{"compound": "amorphous tin-zinc oxide with a cation ratio of Sn:Zn = 2:1", "method": "r²SCAN", "remark": "a learned potential made the glass; not checked against measurements; sensitive to soft modes", "ionic part of the static dielectric constant": 10.6}